We ran HSE06 on VCrPt4 in Pmmm (remark: doubtful) and found that its formation enthalpy is -0.48 eV atom⁻¹.

When CoNi2AgAl4 in #123 is calculated with SCAN, the formation enthalpy is -0.52 eV atom⁻¹.